DFT results

1. K2Co(CO3)2·4H2O (P21/c), (10-1) surface, ending in 2 H over half a plane of O4H4, O and KC, from the bulk band edges: r2SCAN+U+rVV10 conduction band minimum below the vacuum level 1.38 eV